iron boride Fe5B2 in C2/c, (10-1) facet by DFT (r2SCAN) → E_vac − E_F 3.98 eV
strontium zinc oxide SrZn2O3 in Immm by r2SCAN, of the electrons alone, at long wavelengths → birefringence magnitude 0.042, optical refractive index 2.037
MnRuGe in C2/m by r2SCAN+DMFT at 600 K with a fixed double counting → relative change in ρ at one-tenth of the assumed scattering rate 7 %, DMFT-calculated S²/ρ in the PM phase at 600 K 0.1 μW/(cm K²), electronic contribution to the thermal conductivity at 600 K (DMFT) 10.04 W/m-K
(001)-oriented K5Na3Nb5W3O24 surface in P1 by DFT (r2SCAN) → surface energy γ 0.93 J m⁻²
Ti6ZnSn in P-6m2 by DFT (r2SCAN) → volume per atom 17.1 A^3/atom
gold indium antimonide Au4InSb3 in P-6m2 by r2SCAN+rVV10 → spectral bandwidth of optical hyperbolicity 0.00 eV, chroma 4, CIELAB L* 88, color coordinate a* -1, colour coordinate b* 3, minimum ħω_p over polarizations 5.31 eV
CaGeF6 in Fm-3m by PBEsol, with the gap widened to HSE06's → ion-clamped dielectric constant (E_g increased to the HSE06 value) 1.8, ε_static (E_g widened to the HSE06 value) 4.8
indium bismuth phosphide In2BiP in I-42d by HSE06+D3 → net magnetic moment μ 0.00 μB per atom